DFT results

A substitutional magnesium impurity at the sodium site (Mg(Na)) (next to 3 F and 3 O) in Na₂BSO₄F₃ (P1̄, No. 2) (1/8 substitution) was studied in hybrid DFT (HSE06), where its theoretical max. energy gap near EF equals 7.151 eV and its theoretical energy gap between occupied and unoccupied states equals 0.000 eV.
The (010) surface of CoNiSi₂ (Pmc2₁, No. 26) (17.3 Å thin film) was studied in DFT (r2SCAN), where its DOS near EF (about ±0.2 eV) equals 0.367 states/eV per atom.
Within DFT (PBEsol), a substitutional sodium impurity at the zirconium site (Na(Zr)) in L12 ZrRh₃ (1/8 substitution) is found to have a DOS near EF (about ±0.4 eV) of 0.941 states/eV per atom.
A (100) slab of V₂MoAu (thickness t ≈ 9 Å (ordered-cell indices), Ag substitution at the outermost Au sites) was studied in DFT (PBEsol), where its magnetization M equals 0.25 μB per atom.
The (112̄0) surface of CaHgBr₂ (R3̄m, No. 166) (10.4 Å thin film) was studied in HISS, where its theoretical direct gap Eg,dir equals 3.612 eV.
A substitutional nitrogen impurity at the oxygen site (N(O)) in Sr₃CaIrO₆ (R3̄c, No. 167) (1/24 substitution) was studied in DFT (r2SCAN), where its lattice parameter along the a axis equals 9.761 Å, its length of lattice vector c equals 11.48 Å, its mean distance between the dopant and the closest atom equals 1.859 Å and its per-atom volume change ΔV/V0 equals 0.584 %.
PdNiGe (P-62m) was studied in MACE-MPA-0 (machine-learned potential), where its ΔHf equals -0.44 eV/atom.
The (100) surface of CoPt2Ni (I4/mmm) (7.5 Å film) was studied in DFT (PBEsol), where its magnetization M equals 0.84 μB per atom.
A neutral N interstitial in Y3PdAuAgIn3 (P3) (27-atom cell) was studied in HISS, where its DOS near EF (about ±0.4 eV) equals 0.317 states/eV per atom.
Within DFT (r2SCAN), a substitutional bismuth impurity at the silicon site (Bi(Si)) (site 2 of 2) in AuSiAs (P1, No. 1) (1/12 substitution) is found to have a lattice parameter along the a axis of 4.847 Å, a lattice parameter b of 4.890 Å, a length of lattice vector c of 6.286 Å, a mean distance between the dopant and its 4 nearest neighbours of 2.683 Å and a per-atom volume change ΔV/V0 of 2.660 %.
VCr7 (I4/mmm) was studied in r²SCAN+rVV10, where its theoretical band gap equals 0.00 eV.
A (110) slab of YSc₂Ni₃ (film thickness ~9 Å) was studied in hybrid DFT (HSE06), where its DOS near EF (about ±0.2 eV) equals 0.468 states/eV per atom.
A substitutional gallium impurity at the silicon site (Ga(Si)) in Cu₂CdSiS₄ (Pmn2₁, No. 31) (1/4 substitution) was studied in DFT (PBEsol), where its substitution energy equals 0.40 eV.
Within vdW-DF2, La2NiAgZn (P21/m) is found to have a DOS near EF (about ±0.4 eV) of 0.832 states/eV per atom.
SrCa₃Zn₂ (P4/mmm, No. 123) was studied in DFT (PBEsol), where its DOS near EF (about ±0.2 eV) equals 0.817 states/eV per atom, its Voigt–Reuss–Hill shear modulus equals 17.15 GPa, its VRH-averaged elastic modulus E equals 41.71 GPa, its elastic stiffness c11 equals 52.64 GPa, its elastic stiffness c12 equals 8.17 GPa and its elastic stiffness c13 equals 13.85 GPa.
Within r²SCAN+D3(BJ), a substitutional titanium impurity at the hafnium site (Ti(Hf)) (site 1 of 2) in Hf₄TaSe₁₀ (P1̄, No. 2) (1/8 substitution) is found to have a substitution energy of 0.78 eV.
The (010) surface of MgZnSe₂ (Pna2₁, No. 33) (8.2 Å thin film) was studied in hybrid DFT (HSE06), where its surface energy σ equals 0.37 J/m^2.
Within hybrid DFT (HSE06), a neutral zinc-on-magnesium antisite (Zn(Mg)) (site 2 of 3) in Mg₃ZnO₄ (C2/m, No. 12) (32-site supercell) is found to have a theoretical max. energy gap near EF of 3.934 eV and a theoretical energy gap between occupied and unoccupied states of 3.934 eV.
Neutral interstitial oxygen (Oᵢ) in Ge₃Si₇C₂ (P3m1, No. 156) (pure-element reservoirs, 36-atom supercell) was studied in SevenNet-0 (machine-learned potential) (remark: doubtful: the cells may differ in a second way, such as a distortion that only some of them made, so their differences needn't come from the stated change), where its defect formation enthalpy ΔHf equals -2.14 eV.
The (110) surface of MnPt₄Ni₅ (P4/m, No. 83) (8.4 Å thin film) was studied in EV93, where its DOS near EF (about ±0.2 eV) equals 1.233 states/eV per atom and its highest spin magnetic moment among all atomic sites equals 3.594 Bohr magnetons.
Within DFT (PBEsol), a neutral silver-site vacancy (V(Ag)) in La₂ScAg (P4mm, No. 99) (32-site supercell) is found to have a DOS near EF (about ±0.4 eV) of 1.371 states/eV per atom.
Zn substituting for Si (5-fold site) in NpIr2Si2 (P4/nmm) (12.5% Zn) was studied in DFT (r2SCAN) (remark: not the ground state), where its DOS near EF (about ±0.4 eV) equals 0.746 states/eV per atom, its electron spin polarization in an energy window around EF equals 38.26 %, its total spin moment per cell equals 15.11 Bohr magnetons and its highest spin magnetic moment among all atomic sites equals 3.591 Bohr magnetons.
Within DFT (PBEsol), a substitutional arsenic impurity at the mercury site (As(Hg)) in zinc-blende mercury sulfide (1/27 substitution) is found to have a substitution energy of 1.37 eV.
Within DFT (PBEsol), the (101̄0) surface of In₂GaAs₂Sb (P3̄m1, No. 164) (13.6 Å thin film) is found to have a DOS near EF (about ±0.2 eV) of 0.541 states/eV per atom.
Sr substituting for Cs in Cs2Ge3Te5 (C2/m) (1 in 6) was studied in hybrid DFT (HSE06), where its theoretical energy gap between occupied and unoccupied states equals 0.000 eV.
A neutral K interstitial in KNaPdS2 (Cmc21) (50-atom cell, from the pure elements) was studied in hybrid DFT (HSE06) (remark: doubtful: it includes the strain energy of another functional's geometry), where its defect formation enthalpy ΔHf equals 1.19 eV.
TaTe4I (P-1) was studied in rVV10, where its average volume per atom equals 33.4 Å3/atom.
Within r²SCAN+D3(BJ)-ATM, Ag₃Zn₂Al₆ (R3̄m, No. 166) is found to have a DOS near EF (about ±0.4 eV) of 0.312 states/eV per atom.
Hf6FeNi (I4/mmm) was studied in PET-OMat-S (machine-learned potential), where its ΔHf equals -0.15 eV/atom.
FeCo₂Ni₂ (R3m, No. 160) was studied in MACE-MPA-0 (machine-learned potential), where its incompressibility equals 184 GPa.
In₄P₂AsSb (P3m1, No. 156) was studied in DFT (PBEsol), where its min. optical phonon freq. at Γ (imag. as negative) equals 29.32 cm^-1.
A freestanding sheet of silicon ditelluride (SiTe₂) was studied in DFT (r2SCAN), where its E_vac − E_CBM equals 3.62 eV.